Simulation summary

O_i–Si_Hf in m-HfO2 was studied in PBE0 (remark: some electrons of Si_Hf–O_i(-4) may be the host's own; Si_Hf–O_i(-4) may not be converged), where its charge-state transition level (2-/4-) referenced to the VBM equals 5.74 eV.
Interstitial H in La3BO3N2 [Pnma] was studied in r²SCAN with HSE06 band edges, where its charge-state transition level (+/-) referenced to the VBM equals 1.98 eV and its charge-state transition level (+/-) under the CBM equals 0.17 eV.
Within HSE06, Ru diffusing interstitially in zinc blende AlAs [F-43m, cubic] (charge state 0, unpaired electrons: 2) is found to have an E_m (3D) of 1.46 eV.
the ScC(100) surface [Pnma, orthorhombic] (Sc termination above Sc and 4 C) was studied in r2SCAN, where its outward displacement of the outermost Sc atoms relative to the slab centre equals -0.23 angstrom.
Within r2SCAN, Mg diffusing interstitially in wurtzite AlN (charge state +2) (remark: this method missed its lab check) is found to have a hopping barrier within the (0 0 1) plane of 1.88 eV.
A dilute Mo solute in Ca2Zn15Ga2 [R-3m] was studied in r2SCAN (remark: it replaces Ga), where its solution energy at the solubility limit equals 1.25 eV and its volume change equals 0.8 Å³ per solute atom.
the Cu3POSe3(001) surface [Cm, monoclinic] (a half layer of Cu termination above Se, from the bulk band edges) was studied in HSE06, where its ionisation energy equals 4.99 eV.
Within r²SCAN+rVV10 with HSE06 band edges, S_Se in InSbSe [Cm, monoclinic] (2a site, fractional coordinates 0.42, 0, 0.74, growth limit where the defect forms most readily) is found to have a midgap formation energy of 0.07 eV.
Within r²SCAN with HSE06 band edges, H_i in LuBiO3 [C2/c, monoclinic] (under the most favorable growth conditions for the defect) is found to have a formation energy E_f of the defect with charge +1 for a Fermi level at the top of the valence band of -1.66 eV, a formation energy E_f of the defect with charge 0 for a Fermi level at the top of the valence band of 1.79 eV and a formation energy E_f of the defect with charge -1 for a Fermi level at the top of the valence band of 4.52 eV.
Within HSE06, N on O's site in Y2Hf2O5Se2 [I4/mmm] (site 8g at 0 0.5 0.1) (remark: further charges may be stable) is found to have a charge-state transition level (0/-) referenced to the VBM of 0.04 eV and a charge-state transition level (0/-) under the CBM of 3.06 eV.
H vacancy in Rb3PdH5 [P4/mbm] (site 2b at 0 0 0.5) was studied in r²SCAN with HSE06 band edges (remark: further charges may be stable), where its number of unpaired electrons in the +1 charge state equals 0.00, its number of unpaired electrons in the 0 charge state equals 1 and its number of unpaired electrons in the -1 charge state equals 0.00.
Within r²SCAN+rVV10, AuTe2F [Cm, monoclinic] is found to have a D(E_F) with spin-orbit interaction of 0.04 per eV per atom.
Within r²SCAN with HSE06 band edges, Ta vacancy in Li8TaNb7O24 [R3] (in the growth that favours it most) (remark: further charges may be stable) is found to have a formation energy E_f of the defect with charge +3 for a Fermi level at the top of the valence band of 2.10 eV, a formation energy E_f of the defect with charge +2 for a Fermi level at the top of the valence band of 3.39 eV, a formation energy E_f of the defect with charge +1 for a Fermi level at the top of the valence band of 5.13 eV, a formation energy E_f of the defect with charge 0 for a Fermi level at the top of the valence band of 6.29 eV, a formation energy E_f of the defect with charge -1 for a Fermi level at the top of the valence band of 8.87 eV and a formation energy E_f of the defect with charge -2 for a Fermi level at the top of the valence band of 11.59 eV.
Within HSE06, Mg migration by the vacancy mechanism in ZnTe [F-43m] (zinc-blende, on Zn's site, paired with a vacancy of Zn, charge -2) is found to have an E_m (3D) of 1.34 eV and a max. E_TS over solute jumps of 0.71 eV.
Within r²SCAN+rVV10, a neutral As vacancy in In4SbAs3 [P-43m] (As-rich) is found to have a formation enthalpy of 2.42 eV.
Within r2SCAN, the D022 HfAl3(101) surface (Al termination above Al and Hf) is found to have an electron work function of 4.16 eV.